Task: estimate the r²SCAN result for tetragonal HfTa2C3 (I4/mmm).
Answer: DOS within ~0.4 eV of EF 0.274 states/eV per atom

Task: estimate the HSE06@PBE result for a (11-20)-oriented film of ordered In0.5Ga0.5N (~8 Å thick, indexed on the ordered crystal's axes).
Answer: calculated lowest direct band-gap energy E_dir 1.678 eV

Task: estimate the LDA result for a two-dimensional crystal of BiSc3Se2Te3S (remark: doubtful).
Answer: ionization potential 6.02 eV

Q: What does PBE give for a (001)-oriented monoclinic CsBSe3 surface (P21/c) (film 6.1 angstroms in thickness)?
A: The surface formation energy is 0.16 J/m^2.